{"compound": "CuAl₅Te₈", "space_group": "C2", "method": "r²SCAN and r²SCAN+rVV10", "optical permittivity ε_opt": 7.73, "ionic dielectric constant ε_ion": 2.09, "refractive index": 2.78, "refractive index anisotropy (Δn)": 0.015, "normal-incidence reflectance below the band gap": 0.222, "high-frequency polarizability α_∞ [Å³ per formula unit]": 69.7}